DFT results

[LDA] trigonal ordered Cd0.5Hg0.5S (#156), (10-10) in-plane biaxial strain of +2.4%, no out-of-plane cell relaxation: theoretical smallest direct gap = 0.179 eV
[PBE+D3(BJ)] orthorhombic Rb2PbO2 (#19): theoretical smallest direct gap = 2.472 eV
[PBE] hexagonal K6ZnS4 (#186), under uniaxial strain of -0.75% in the [11-20] direction: theoretical smallest direct gap = 1.974 eV
[HSE06@PBE] rhombohedral Ba2NBr (#166): theoretical smallest direct gap = 2.020 eV
[PBE+D4] monoclinic Ba2CaB2O6 (#12), -1% isotropic strain within the (001) plane: theoretical smallest direct gap = 4.210 eV
[optB86b-vdW] orthorhombic KScTi2O6 (#38): theoretical smallest direct gap = 3.071 eV
[HSEsol] hexagonal K3Cl2I (#187): theoretical smallest direct gap = 4.470 eV
[HSE03] trigonal In5AlP5As (#156), +2.4% [1-100] uniaxial strain, lateral dimensions fixed: theoretical smallest direct gap = 0.967 eV